hybrid DFT (HSE06) run on hydrogen interstitial (H_i) in amorphous In-Ga oxide with In:Ga = 1:2, sample #6 (180 atoms), Fermi level at the CBM, relative to ½H2 (remark: a learned potential made the glass; not checked against measurements) finished: ΔEf of the most stable configuration among the sites, q = +1 = -0.74 eV, defect formation energy at the lowest-energy site (q = -1, only the hydride counted for q = -1) = 0.48 eV, minimum formation energy across sites in the -1 charge state (O–H configuration with two electrons trapped nearby) = 0.02 eV